First-principles data

Hf5TaC4 (C2/m), dilute O solute by r²SCAN -> solution energy of O on the C site -5.34 eV, E_sol(O_C) at the solubility limit 0.34 eV, O_C defect relaxation volume ΔV_rel -0.4 Å3
Ti3NbC2 (R-3m), dilute O solute by r²SCAN -> solution energy of O on the C site -5.68 eV, E_sol(O_C) at the solubility limit 0.26 eV, O_C defect relaxation volume ΔV_rel -2.0 Å3